Computed values

When NO on the methylcyclopentadienyl-modified Ir(111) slab (initial MeCp surface density 1.9 per nm²) (cell cross-section 1.61 nm^2) is calculated with rev-vdW-DF2 (remark: this method missed its lab check on clean surfaces; the clean surface's cell may differ in width), the change in adsorption energy relative to the clean surface (positive = weaker binding) is -0.08 eV.

We ran RPBE//rev-vdW-DF2 on NH3 adsorbed on Mo(110) precovered with 1.7 (CH3)3CN per nm² (1.75 nm² cell) (remark: the same calculation in rev-vdW-DF2 missed its lab check on clean surfaces; the clean surface's cell may differ in width) and found that its change in adsorption energy relative to the clean surface (positive = weaker binding) is 0.04 eV.

When Ru(PF$_3$) adsorbed on Ru(0001) with an P precoverage of 5.9 nm⁻² (cell cross-section 1.02 nm^2) is calculated with r²SCAN+rVV10//rev-vdW-DF2 (remark: the same calculation in rev-vdW-DF2 missed its lab check on clean surfaces; the surface itself rearranges; a bond is so stretched that an adsorbate may be little more than its pieces; a ligand is bound by another atom than usual), the change in adsorption energy relative to the clean surface (positive = weaker binding) is -0.80 eV.

When N2H4 adsorbed on Rh(111) precovered with 1.3 acac per nm² (1.57 nm² cell, acac: acetylacetonate) is calculated with optB88-vdW//rev-vdW-DF2 (remark: the same calculation in rev-vdW-DF2 missed its lab check on clean surfaces; the clean surface's cell may differ in width), the change in adsorption energy relative to the clean surface (positive = weaker binding) is -0.26 eV.

When Ni(CO)4 adsorbed on Al/Ni-terminated NiAl(110) precovered with 5.3 CH3 per nm² (0.94 nm² cell) is calculated with rev-vdW-DF2 (remark: this method missed its lab check on clean surfaces; the layer rearranges into a lower form than its reference; it binds differently on the clean surface), the change in adsorption energy relative to the clean surface (positive = weaker binding) is 0.10 eV.